DFT results

When N on O's site near the interface of Al2O3 on Al0.25Ga0.75N(0001) (1.7 Å into the amorphous Al2O3 from interface 2, the N face, (000-1), of Al0.25Ga0.75N against Al2O3, at a site bonded to 3 Al) is calculated with TASK (remark: one site in one model; one charge is only metastable; the glass itself may hold the carrier; the same calculation in HSE06 missed its lab check), the transition level above valence band of Al0.25Ga0.75N (+1/0) is -0.40 eV.

We ran HISS on a Ga vacancy near the interface of SiO2 on the polar faces of Al0.25Ga0.75N (5.8 Å into the Al0.25Ga0.75N from interface 1, the metal face, (0001), of Al0.25Ga0.75N against SiO2, at a site bonded to 4 N) (remark: one site in one model; a metastable level in HSE06; the defect moves or rebonds away from this site; a broken-symmetry spin state; the same calculation in HSE06 missed its lab check) and found that its transition level above valence band of Al0.25Ga0.75N (+2/+1) is 0.48 eV.

When a near-interface V_Ga for Si3N4 on polar-face Al0.25Ga0.75N (3.2 Å into the Al0.25Ga0.75N from interface 1, the metal face, (0001), of Al0.25Ga0.75N against Si3N4) is calculated with HSE06 (remark: one site in one model; this method missed its lab check), the transition level above valence band of Al0.25Ga0.75N (0/-1) is 1.61 eV, the transition level above valence band of Al0.25Ga0.75N (-1/-2) is 1.92 eV and the transition level above valence band of Al0.25Ga0.75N (-2/-3) is 2.37 eV.